Simulation summary

In on Hf's site near the interface of amorphous HfO2 on amorphous InGaZn4O7, 1.1 Å into the amorphous HfO2 from interface 1, at a site bonded to 7 O / r2SCAN meta-GGA (remark: one site in one model; shallow levels aren't counted) / only stable charge state within the gap of amorphous InGaZn4O7 -1 e
interstitial H near the interface of amorphous Al2O3 on amorphous InGaZn4O7, 6.9 Å into the amorphous InGaZn4O7 from interface 2, bonded to 1 O at charge +1, bonded to 1 In + 1 Zn at charge -1 / HISS (remark: one site in one model; shallow levels aren't counted; includes a wider rearrangement of the stack) / only stable charge state within the gap of amorphous InGaZn4O7 1 e